First-principles data

crystal  symmetry  system  functional  remark  defect formation enthalpy ΔHf [eV]
ordered Si0.75Ge0.25  Imm2  neutral interstitial Ge (Ge_i), 32-site supercell, μ_Si at the Si-rich limit  r2SCAN  doubtful  3.37
InGaAsSb  P3m1  neutral vacancy on the Ga sublattice (V_Ga) (next to 4 As), 32-atom cell, chemical potentials of the pure elements  PBE+D3(BJ)  doubtful: it includes the strain energy of another functional's geometry  2.76
BaSrNb2O6  P4/mmm  neutral vacancy on the Nb sublattice (V_Nb), 30-atom cell, chemical potentials of the pure elements  LDA  doubtful: it includes the strain energy of another functional's geometry  3.72
TiSn3O8  C222  neutral O vacancy (site 2 of 3), 36-atom cell, from the pure elements  SevenNet-0 (machine-learned potential)  -  3.66
Y2O3  R-3c  neutral H interstitial (H_i), 30-site supercell, μ_Y at the Y-rich limit  PBE  doubtful: it includes the strain energy of another functional's geometry  2.37
Mg2SiGeO6  Cm  neutral vacancy on the O sublattice (V_O) (next to 1 Ge and 2 Mg), 30-atom cell, chemical potentials of the pure elements  SevenNet-0 (machine-learned potential)  -  3.96
2H-SiC  P63mc  neutral C-on-Si antisite, 36-atom cell, C-rich  MS2  doubtful: it includes the strain energy of another functional's geometry  3.11
LiTa2S4  -  neutral vacancy on the Ta sublattice (V_Ta) in a sheet, 28-atom cell, chemical potentials of the pure elements  RPBE  doubtful: it includes the strain energy of another functional's geometry  4.34
SnGe2SeTe2  P3m1  neutral vacancy on the Ge sublattice (V_Ge) (6-fold site), 24-atom cell, chemical potentials of the pure elements  PBE  doubtful  0.57
CsBrF4  Immm  neutral Br vacancy (site 1 of 2), 24-atom cell, from the pure elements  PBEsol  -  5.51
Si2GeO6  C2  neutral O vacancy (site 2 of 3), 36-atom cell, from the pure elements  SevenNet-l3i5 (machine-learned potential)  -  5.51
HfZrS4  P-3m1  neutral O interstitial, under +1.5% of biaxial strain in the (0001) plane, 24-atom cell, from the pure elements  vdW-DF-cx  -  -1.42
TaGe2  P3212  neutral C interstitial (C_i), 27-site supercell, μ_Ta at the Ta-rich limit  PBEsol  -  3.64
ordered AlP0.5As0.5  P3m1  neutral vacancy on the As sublattice (V_As) (site 3 of 3), 48-atom cell, chemical potentials of the pure elements  PET-OMat-S+D3(BJ) (machine-learned potential)  -  3.61
InAlGaN3  Pmm2  neutral In vacancy (site 2 of 2), 24-atom cell, from the pure elements  PBE  -  5.32
WN  P63mc  neutral O interstitial, 36-atom cell, N-rich  r2SCAN  doubtful: it includes the strain energy of another functional's geometry  -1.74
AuCuAl4  I422  neutral Cu-on-Au antisite defect (Cu_Au), 24-atom cell, chemical potentials of the pure elements  PBE  doubtful: it includes the strain energy of another functional's geometry  -0.05
Ga3Al2InN3P3  P31m  neutral vacancy on the N sublattice (V_N), 36-atom cell, chemical potentials of the pure elements  LDA  doubtful: it includes the strain energy of another functional's geometry  3.04
Ba3GeO5  I4/mcm  neutral vacancy on the O sublattice (V_O) (next to 1 Ge), 36-atom cell, chemical potentials of the pure elements  LDA  -  4.22
ZrTiNbN3  Imm2  neutral Ti-on-Zr antisite defect (Ti_Zr), 30-atom cell, chemical potentials of the pure elements  PBEsol  -  -0.01
In3Al2P3As2  Cm  neutral vacancy on the In sublattice (V_In) (site 1 of 3), 30-atom cell, chemical potentials of the pure elements  PBE+D3(BJ)  doubtful: it includes the strain energy of another functional's geometry  3.44
ordered Si0.5Ge0.5  P1  neutral vacancy on the Si sublattice (V_Si) (site 4 of 5), 30-site supercell, μ_Ge at the Ge-rich limit  PBEsol  doubtful  2.53
ordered Al0.5Ga0.5N  P3m1  neutral vacancy on the Al sublattice (V_Al) (site 2 of 2), 32-atom cell, chemical potentials of the pure elements  PW91  doubtful: it includes the strain energy of another functional's geometry  9.19
Mo3S4SeTe  Cm  neutral Se-on-S antisite defect (Se_S) (site 2 of 4), 27-atom cell, chemical potentials of the pure elements  optB88-vdW  doubtful: it includes the strain energy of another functional's geometry  0.80
BiAsO4  I41/a  neutral Cu interstitial (Cu_i), 24-atom cell, chemical potentials of the pure elements  SevenNet-l3i5+D3(BJ) (machine-learned potential)  -  2.86
TaMo2CrN4  P-6m2  neutral Ta vacancy, 32-atom cell, from the pure elements  TPSS  doubtful: it includes the strain energy of another functional's geometry  3.02
Rb4TiSe4  P-43m  neutral vacancy on the Ti sublattice (V_Ti), 36-atom cell, chemical potentials of the pure elements  SevenNet-0+D3(BJ) (machine-learned potential)  -  5.58
LaY3Al8  P-4m2  neutral La-on-Y antisite defect (La_Y) (next to 12 Al and 4 Y), 24-atom cell, chemical potentials of the pure elements  PBE  -  0.23
Sb4SSe2Te3  -  neutral vacancy on the Se sublattice (V_Se) (3-fold site) in a sheet, 20-atom cell, chemical potentials of the pure elements  PBE+D3(BJ)  doubtful: it includes the strain energy of another functional's geometry  1.45
Ga3Al2NP4  Cm  neutral interstitial Ga (Ga_i), 30-atom cell, chemical potentials of the pure elements  PBEsol  -  0.51
AlSnN2H  P-6m2  neutral vacancy on the H sublattice (V_H), 30-atom cell, chemical potentials of the pure elements  rSCAN  doubtful: it includes the strain energy of another functional's geometry  0.69
HfSnGe2O8  Cmm2  neutral Hf-on-Ge antisite defect (Hf_Ge) (site 2 of 2), 24-atom cell, chemical potentials of the pure elements  revTPSS  doubtful: it includes the strain energy of another functional's geometry  -5.09